amorphous InGaZnO4, Zn atom (bonded to 4 O; 2.98 Å from the defect) at an O vacancy (charge 0; the missing O was bonded to 1 In, 1 Ga and 1 Zn; nearest metals In at 1.6 Å, Ga at 1.7 Å, Zn at 2.2 Å, Zn at 3.0 Å and Ga at 3.6 Å) by HSE06 on r2SCAN geometries (remark: such values missed their lab check; a learned potential made the glass) => nuclear quadrupole coupling constant C_Q of ⁶⁷Zn 17.1 MHz